Calculated properties

r2SCAN meta-GGA gives AgBSe₂ in I-42d a formation energy of -0.1 eV/atom.